compound, space group, system, theory, remark, result
diamond-cubic Ge, Fd-3m, "interstitial Cr, charge +1, 5 unpaired electrons, no free-carrier scattering, 1e20 defects/cm³", PBEsol (partly with r2SCAN force constants) + T-matrix and Boltzmann transport, "the same calculation in r2SCAN missed its lab check on dopants that give free carriers; leaves out scattering by the defect's spin or reorientation; the host's gap nearly or wholly closes in this functional; rough, as an atom is too loosely held to be harmonic; sensitive to a small gap between the defect's levels", "lattice thermal conductivity suppression (1 − κ_L/κ_L,0) at room temperature 46 %; defect-induced thermal resistivity at room temperature 17 m K/kW"
rutile tin(IV) oxide, "P42/mnm, no. 136", "substitutional Co impurity at the Sn site (CoSn), neutral, 1 unpaired electron, 1e20 defects/cm³, averaged over directions", PBEsol (partly with r2SCAN force constants) + T-matrix and Boltzmann transport, the same calculation in r2SCAN missed its lab check; leaves out scattering by the defect's spin or reorientation; sensitive to a small gap between the defect's levels, "lattice thermal conductivity suppression (1 − κ_L/κ_L,0) at room temperature 17 %; defect-induced thermal resistivity at room temperature 5.5 m K/kW"
gallium monoarsenide, -, "substitutional Hf impurity at the Ga site (HfGa), neutral, 1 unpaired electron, 1e20 defects/cm³", HSE06 (partly with r2SCAN force constants) + T-matrix and Boltzmann transport, "the same calculation in r2SCAN missed its lab check; leaves out scattering by the defect's spin or reorientation; from a small supercell, whose images affect the defect strongly; the force constants are rough", "lattice thermal conductivity suppression (1 − κ_L/κ_L,0) at room temperature 51 %; defect-induced thermal resistivity at room temperature 23 m K/kW"
β-trisilicon tetranitride, -, "substitutional Hf impurity at the Si site (HfSi), charge -2, no free-carrier scattering, 1e20 defects/cm³, averaged over directions", r2SCAN + T-matrix and Boltzmann transport, this method missed its lab check on dopants that give free carriers; the defect's scattering is probably a little low; this method makes the pure crystal's conductivity far too high; a defect's relative effect may be much too large, "lattice thermal conductivity suppression (1 − κ_L/κ_L,0) at room temperature 77 %"
cubic diamond (carbon), -, "Ar in an interstitial position (Ar_i), neutral, 1e20 defects/cm³", r2SCAN + T-matrix and Boltzmann transport, this method missed its lab check, "lattice thermal conductivity suppression (1 − κ_L/κ_L,0) at room temperature 75 %; defect-induced thermal resistivity at room temperature 1.3 m K/kW"
4H-carborundum, -, "Cr in an interstitial position (Cr_i), 4H polytype, charge +1, 1 unpaired electron, no free-carrier scattering, 1e20 defects/cm³, averaged over directions", r2SCAN + T-matrix and Boltzmann transport, this method missed its lab check on dopants that give free carriers; the defect's scattering is probably a little low; leaves out scattering by the defect's spin or reorientation, "lattice thermal conductivity suppression (1 − κ_L/κ_L,0) at room temperature 48 %; defect-induced thermal resistivity at room temperature 2.1 m K/kW"